At the DFT (LDA) level, NbNi3 [Pmmn] shows a DOS within ~0.2 eV of E$_{F}$ of 0.648 states/eV per atom.

According to PBE+D3(BJ), the (0001) BaPb$_{3}$ surface [R$\bar{3}$m] (22.6 Å film) has a DOS within ~0.2 eV of E$_{F}$ of 0.473 states/eV per atom.

At the DFT (r2SCAN) level, the (11-20) surface of FeNiCu [P3m1] (6.2 Å film) shows a DOS within ~0.2 eV of E$_{F}$ of 0.692 states/eV per atom, a DOS spin polarization near E$_{F}$ of -56.16 % and a largest atomic spin magnetic moment of 3.126 Bohr magnetons.

According to DFT (PBE), LuIn$_{3}$ [Pm$\bar{3}$m] has a DOS within ~0.2 eV of E$_{F}$ of 0.423 states/eV per atom.